Computed values

formula; symmetry; method; remark; G_Hill [GPa]; E_Hill [GPa]; Poisson's ratio (Voigt–Reuss–Hill average)
C7H6ClN3O4S2; P1; rVV10; doubtful: the cell isn't fully relaxed; 9.19; 23.82; 0.297